DFT results

Within PET-MAD corrected by r2SCAN, Na2LaAg(BO3)2 [P21/c] (temperature: 800) is found to have a difference between the largest and the smallest expansion along the cell's axes, from 300 K to 800 K, in dynamics under a potential corrected by DFT of 27.5 10⁻⁶/K.